We ran r2SCAN+rVV10 on lanthanum diselenide in I4/mmm, no. 139 and found that its cell volume per atom is 26 Å3/atom.
When Sc<sub>4</sub>N in C2/c, no. 15 is calculated with r2SCAN meta-GGA, the cell volume per atom is 20 Å3/atom.
When La<sub>3</sub>CoPd in P2<sub>1</sub>/c, no. 14 is calculated with r2SCAN meta-GGA, the cell volume per atom is 26 Å3/atom.
When EuPdAl<sub>4</sub>Si<sub>2</sub> in P4/mmm, no. 123 is calculated with r2SCAN meta-GGA, the cell volume per atom is 18 Å3/atom.